Simulation summary

Ag4TeS7 (space group P1), +3.6% biaxial strain in the (001) plane, other dimensions held by PBEsol -> energy relative to the unstrained cell 15.69 meV/atom, mean in-plane stress, positive in tension 2.581 GPa
cubic Cs₃SO₄F (space group P4̄3m) by PBEsol -> theoretical smallest direct gap 4.607 eV